{"compound": "hexagonal gallium(III) nitride", "system": "substitutional Li on the Ga site neighboring an interstitial F atom, charge -2, spin 1/2, about Cs symmetry, nucleus: Ga with 4 N at 1.93 to 1.98 Å, 1.93 Å from the atom with the most spin, mean of 2 alike", "method": "DD-PBE0 on HSE06 geometries", "nuclear quadrupole coupling constant (NQCC) of gallium-69 [MHz]": 20.0, "integrated spin magnetization in the atom's Voronoi volume [electrons]": -0.006}
{"compound": "β-gallium(III) oxide", "system": "substitutional C on the O site, charge -1, spin 1/2, on the O site with 3 Ga at a mean 1.87 Å, about Cs symmetry, nucleus: Ga with 4 O at 1.84 to 1.85 Å, 3.36 Å from the atom with the most spin, mean of 2 alike", "method": "r²SCAN on HSE06 geometries", "remark": "the sign means little, as η is near 1", "nuclear quadrupole coupling constant (NQCC) of gallium-69 [MHz]": -12.1}